Simulation summary

1. NaCl-type GaN, (001) surface plane, d$_{slab}$ = 8.5 Å: PBE electron affinity 4.4 eV; vs observed: GaN (wurtzite, P63mc): electron affinity = 4.2 eV
2. BN, germanium replacing boron in a sheet, sublattice concentration 1/16: LDA (remark: doubtful) electron affinity 4.5 eV
3. beta-Si$_{3}$N$_{4}$, (0001) surface plane, d$_{slab}$ = 4.4 Å: PW91 electron affinity 4.6 eV; vs observed: Si3N4 (amorphous): electron affinity = 2.1 eV
4. ScInN$_{2}$, slab model of the (11$\bar{2}$0) surface, around 7 angstroms thick, outermost scandium swapped out for yttrium: RPBE electron affinity 2.8 eV